1. bare θ-TaN(0001), ending in Ta, ordered monolayer of the phosphonic acid C4H11O3P (R-PO(OH)2 → RPO3H* + ½ H2, R = butyl), 4.48 molecules per nm², 1 per cell: rev-vdW-DF2 (remark: this kind of calculation missed its lab check; such tilts were far too large) polar angle of the tail axis measured from the substrate normal 39 degrees
2. bare Ru(0001), ordered monolayer of the phosphonic acid C18H39O3P (R-PO(OH)2 → RPO3H* + ½ H2, R = octadecyl), 3.97 molecules per nm², 1 per cell: rev-vdW-DF2 (remark: this kind of calculation missed its lab check; such tilts were far too large) polar angle of the tail axis measured from the substrate normal 47 degrees
3. unfunctionalized NiAl(110), ordered monolayer of the sulfonic acid C12H26O3S (R-SO3H → RSO3* + ½ H2, R = dodecyl), 4.33 × 10¹⁴ molecules/cm², 1 per cell: rev-vdW-DF2 (remark: this kind of calculation missed its lab check; such tilts were far too large) polar angle of the tail axis measured from the substrate normal 38 degrees
4. bare WC(0001), ending in W, ordered monolayer of the thiol C10H5F17S (R-SH → RS* + ½ H2, R = 1H,1H,2H,2H-perfluorodecyl), 3.42 × 10¹⁴ molecules/cm², 1 per cell: rev-vdW-DF2 (remark: this kind of calculation missed its lab check; such tilts were far too large) polar angle of the tail axis measured from the substrate normal 31 degrees
5. clean Al(111), ordered monolayer of the phosphonic acid C12H11O3P (R-PO(OH)2 → RPO3H* + ½ H2, R = biphenyl-4-yl), 3.63 × 10¹⁴ molecules/cm², 1 per cell: rev-vdW-DF2 (remark: this kind of calculation missed its lab check; such tilts were far too large) polar angle of the tail axis measured from the substrate normal 34 degrees
6. bare Re(0001), ordered monolayer of the amine C10H6F17N (R-NH2 → RNH2*, R = 1H,1H,2H,2H-perfluorodecyl), 3.81 molecules per nm², 1 per cell: rev-vdW-DF2 (remark: this kind of calculation missed its lab check; such tilts were far too large) polar angle of the tail axis measured from the substrate normal 21 degrees
7. pristine (0001) face of the α polymorph of Al2O3, ordered monolayer of the thiol C18H38S (R-SH → RS* + H*, R = octadecyl, H* on a surface anion), 5.11 × 10¹⁴ molecules/cm², 1 per cell: rev-vdW-DF2 (remark: this kind of calculation missed its lab check; such tilts were far too large) polar angle of the tail axis measured from the substrate normal 31 degrees
8. bare wurtzite ZnO(10-10), ordered monolayer of the sulfonic acid C4H10O3S (R-SO3H → RSO3* + H*, R = butyl, H* on a surface anion), 2.98 molecules per nm², 1 per cell: rev-vdW-DF2 (remark: this kind of calculation missed its lab check; such tilts were far too large) polar angle of the tail axis measured from the substrate normal 59 degrees
9. unfunctionalized AlN(10-10), ordered monolayer of the carboxylic acid C19H38O2 (R-COOH → RCOO* + H*, R = octadecyl, H* on a surface anion), 3.24 × 10¹⁴ molecules/cm², 1 per cell: rev-vdW-DF2 (remark: this kind of calculation missed its lab check; such tilts were far too large) polar angle of the tail axis measured from the substrate normal 53 degrees
10. unfunctionalized GaN(10-10), ordered monolayer of the thiol C6HF5S (R-SH → RS* + H*, R = pentafluorophenyl, H* on a surface anion), 3.04 × 10¹⁴ molecules/cm², 1 per cell: rev-vdW-DF2 (remark: this kind of calculation missed its lab check; such tilts were far too large) polar angle of the tail axis measured from the substrate normal 67 degrees
11. bare Rh(111), ordered monolayer of the phosphonic acid C12H27O3P (R-PO(OH)2 → RPO3* + H2, R = dodecyl), 3.22 molecules per nm², 1 per cell: rev-vdW-DF2 (remark: this kind of calculation missed its lab check; such tilts were far too large) polar angle of the tail axis measured from the substrate normal 57 degrees
12. hydrogen-terminated germanium (111) surface with a single hydrogen atom on every outermost germanium atom, ordered monolayer of the alkene C10H20 (Ge-H* + R-CH=CH2 → Ge-CH2CH2R*, R = octyl), 3.61 × 10¹⁴ molecules/cm², 1 per cell: rev-vdW-DF2 (remark: this kind of calculation missed its lab check; such tilts were far too large) polar angle of the tail axis measured from the substrate normal 52 degrees